Simulation summary

| Crystal | System | Theory | Remark | Vertical level above valence band of Si0.75Ge0.25 (charge 0 to +1) [eV] | Relaxation energy after the vertical transition (charge 0 to +1) [eV] | Mass-weighted displacement ΔQ between the charge states (+1/0) [amu^½ Å] |
|---|---|---|---|---|---|---|
| H interstitial near the interface of SiO2 and Si0.75Ge0.25(110) strained to Si | 0.6 Å into the Si0.75Ge0.25 from interface 2, bonded to 1 O at charge +1, bonded to 1 Si at charge -1 | hybrid DFT (HSE06) | one site in one model; one charge is only metastable; its depth differs with its charge; this method missed its lab check; includes rebonding | -0.23 | 1.14 | 6.5 |